Within r2SCAN+rVV10, the etch step (*Ge)(*GeH)(*Si)Si(OH) + HBr(g) → (*Ge)(*GeH)(*Si)SiBr + H2O(g) (HBr replacing OH) on OH/H-terminated Si0.5Ge0.5(100) (OH on Si and H on Ge in each dimer, alternating sides of the row) (at the Si that starts bonded to O at 1.66, Si at 2.36, Ge at 2.40 and Ge at 2.47 Å, whose 1.66 Å bond breaks, 1.22 nm² cell) (remark: one random arrangement of the alloy) is found to have a change in the cell's outward dipole (at the transition state, from the surface before the step) of -0.26 e Å, a Hirshfeld charge of the reacting Si atom (at the transition state) of 0.15 e, a Hirshfeld charge of the reacting O atom (at the transition state) of -0.14 e, a Hirshfeld charge of the reacting Br atom (at the transition state) of -0.22 e, a Hirshfeld charge of the reacting H atom (at the transition state) of 0.14 e and a change in the cell's outward dipole (after the step, with any gaseous product gone, from the surface before the step) of -0.14 e Å. The etch step (*O)3Hf(OH) + HCl(g) → (*O)3HfCl + H2O(g) (HCl replacing OH; Hf in place of the reacting Si atom) on α-cristobalite SiO2(101) with 4.9 single silanols per nm² (1.63 nm² cell) was studied in r2SCAN+rVV10, where its change in the cell's outward dipole (after the step, with any gaseous product gone, from the surface before the step) equals -0.07 e Å. The etch step (*Ge)2(*GeH)GeF + HCl(g) → (*Ge)2GeClF + *GeH2 (HCl breaking the Ge-Ge dimer bond) on H/Ge(100)-(2×1) with H-Ge-Ge-H dimers (1.28 nm² cell) was studied in r2SCAN+rVV10, where its change in the cell's outward dipole (at the transition state, from the surface before the step) equals 0.05 e Å, its Hirshfeld charge of the reacting Cl atom (at the transition state) equals -0.04 e, its Hirshfeld charge of the reacting H atom (at the transition state) equals 0.03 e and its change in the cell's outward dipole (with the products adsorbed, from the surface before the step) equals 0.00 e Å. Within r2SCAN+rVV10, the etch step (*N)2(*NH)Si(SH) + H2O(g) → (*N)2Si(OH)(SH)···*NH2 (H2O adding across the Si-N back bond (to *NH)) on β-Si3N4(0001) with 6.0 NH2 and 6.0 NH per nm² (1.50 nm² cell) is found to have a change in the cell's outward dipole (with the products adsorbed, from the surface before the step) of -0.11 e Å. The etch step (*Si)CF3 → *SiF + CF2(g) (CF2 leaving; once the site has reacted with 2 F2; C in place of the reacting Si atom) on F/Si(100)-(2×1) with F-Si-Si-F dimers (1.18 nm² cell) was studied in r2SCAN+rVV10 (remark: may include the relief of strain in an etched pit; other bonds change too), where its change in the cell's outward dipole (after the step, with any gaseous product gone, from the surface before the step) equals 0.01 e Å. Within r2SCAN+rVV10, the etch step Br2(g) → Br (on 1 Ga) + Br (on 1 N) (Br2 breaking its Br-Br bond) on uncovered GaN (10-10) crystal face (0.99 nm² cell) is found to have a change in the cell's outward dipole (with the products adsorbed, from the surface before the step) of -0.28 e Å. Within r2SCAN+rVV10, the etch step HCl(g) → Cl (on 1 Ga) + H (on 1 As) (HCl splitting its H-Cl bond, starting over Ga and As) on bare GaAs(110) (1.35 nm² cell) is found to have a change in the cell's outward dipole (at the transition state, from the surface before the step) of -0.12 e Å and a change in the cell's outward dipole (with the products adsorbed, from the surface before the step) of -0.18 e Å. Within r2SCAN+rVV10, the etch step HBr(g) → Br (on 1 Zr) + H (on 1 O) (HBr splitting its H-Br bond, starting over Zr and O) on fluorinated monoclinic ZrO2(-111), with 18.0 F per nm² (1.33 nm² cell) (remark: a surface atom is also pulled from its site; the surface is metastable, as it has a lower form) is found to have a change in the cell's outward dipole (with the products adsorbed, from the surface before the step) of 0.03 e Å.